Computed values

crystal  space group  case  method  remark  result
Al8C3N4  R-3m  Li substituting for Al (next to 1 C and 3 N), 1 in 24  HSE06  doubtful: it includes the strain energy of another functional's geometry  substitution energy 3.64 eV
OsCs₂Cl₅Br  No. 107  -  r²SCAN+D3(BJ)-ATM  doubtful: the cell's symmetry or starting geometry may have kept it from a lower structure  density of states within about 0.4 eV of the Fermi level 0.360 states/eV per atom; spin polarisation near the Fermi level -99.47 %
Rh₂Nb₂AsP  No. 11  -  PET-MAD-S 1.6 (machine-learned potential)  -  formation energy -0.84 eV per atom
InSr₂NaBr₆  No. 146  -  r2SCAN  -  lattice constant a 7.831 Å; lattice constant c 20.67 Å
Ga₃AlInBP₆  No. 8  -  HSE06  -  formation energy -0.34 eV per atom
SnPtSe  No. 29  -  PBEsol  -  lowest optical phonon at the zone centre (negative if imaginary) 78.70 cm⁻¹
TiSiGe  No. 43  neutral titanium monovacancy (V_Ti), 36-atom cell, chemical potentials of the pure elements  r2SCAN  -  formation energy 3.71 eV
V4ZnC2S  P-6m2  neutral C-on-S antisite, 32-atom cell  HSE06  -  density of states within about 0.4 eV of the Fermi level 0.380 states/eV per atom
CoPt4Zn  P4/mmm  (110) surface, 7.7 Å film  r2SCAN  -  net magnetic moment 0.49 μB per atom
CoF2  Pa-3  neutral F vacancy, 24-atom cell, F-rich  PBEsol  not the ground state  formation energy 4.16 eV
AlCuPt₂  No. 123  indium-on-copper substitution (In_Cu), 1/8 substitution  PBEsol  -  substitution energy 0.37 eV
Sc4IrCo2  R-3m  neutral Co-on-Ir antisite, 28-atom cell, from the pure elements  PBEsol  -  formation energy 1.35 eV
Pd₂Te₃Se  No. 4  neutral tellurium self-interstitial (Teᵢ), 24-atom cell, chemical potentials of the pure elements  rVV10  doubtful  formation energy 2.27 eV
InSbS₄  No. 10  nanosheet, 3-layer-thick film  r²SCAN-L  -  ionization potential 6.42 eV
TeS₂  No. 5  nanosheet, 4-layer-thick film  HSE06+D3  -  electron affinity 3.70 eV
GaCuZr  No. 216  -  LDA  -  density of states within about 0.4 eV of the Fermi level 0.203 states/eV per atom
Hf₂Al₂Ti₂C₅  No. 166  neutral hafnium monovacancy (V_Hf), periodic cell with 33 atoms  vdW-DF  doubtful: the average over energy may be far from the value at the Fermi level itself, and can even change the other way  density of states within about 0.4 eV of the Fermi level 0.208 states/eV per atom
CuFe2S3  Pnma  (010) surface, 14.4 Å film  r2SCAN  -  density of states within about 0.2 eV of the Fermi level 0.525 states/eV per atom
TiV2Ir  F-43m  (110) surface, 6.4 Å film  HSE06  -  density of states within about 0.2 eV of the Fermi level 0.643 states/eV per atom
TiVC  I-4m2  (100) surface, 4.1 Å film  WC  -  work function 3.39 eV
B₆As₅Sb  No. 6  neutral boron monovacancy (V_B) (site 5 of 6), 48-atom cell, chemical potentials of the pure elements  PET-OMat-S (machine-learned potential)  -  formation energy 1.45 eV
Bi₂AuSr  -  thin (100)-oriented layer, thickness: approx. 7 Å, indexing: ordered cell, substitution: Eu for outermost Sr  PBEsol  doubtful  density of states within about 0.2 eV of the Fermi level 0.787 states/eV per atom
Nb₃Ta₁₃  No. 38  neutral niobium monovacancy (V_Nb) (next to 2 Nb and 6 Ta), in the tantalum-rich limit, using a cell of 32 atoms  MS0  doubtful: it includes the strain energy of another functional's geometry  formation energy 3.23 eV
Mo₅W₂Ta  No. 139  vanadium-on-tungsten substitution, 1/8 substitution  r²SCAN+SOC  -  density of states within about 0.4 eV of the Fermi level 0.451 states/eV per atom